- WMoSTe2Se (Pm): PET-OMat-S+D3(BJ) (machine-learned potential) excess enthalpy over a mechanical mixture of Pm WMoSSe$_{3}$ and Pm WMoSTe$_{3}$ -1.046 meV per atom